Calculated properties

According to PBE, tetragonal rutile VO2 has a density of states within about 0.2 eV of the Fermi level of 0.785 states/eV per atom. According to PBEsol, the (100) surface of Hf4ZrC5 (space group C2/m) (4.7 Å film) has a density of states within about 0.2 eV of the Fermi level of 0.809 states/eV per atom. At the PBE+D3(BJ) level, TiSnSe4 (space group C2/m) shows a density of states within about 0.2 eV of the Fermi level of 0.342 states/eV per atom. At the r²SCAN level, PdNiGe (space group P4/nmm) shows a density of states within about 0.2 eV of the Fermi level of 0.168 states/eV per atom. At the LDA+SOC level, the (0001) face of dhcp Pd (15.8 Å thick film) shows a density of states within about 0.2 eV of the Fermi level of 2.153 states/eV per atom. According to PBE, the (11-20) face of TiMoN2 (space group P-6m2) (7.1 Å thick film) has a density of states within about 0.2 eV of the Fermi level of 0.640 states/eV per atom. According to LDA, the (100) face of ordered W0.5Mo0.5Si2 (space group Cmmm) (6.7 Å thick film) has a density of states within about 0.2 eV of the Fermi level of 0.620 states/eV per atom. According to PBEsol, a slab cut parallel to the (110) plane of AuGaAl (thickness t ≈ 11 Å) has a density of states within about 0.2 eV of the Fermi level of 0.311 states/eV per atom.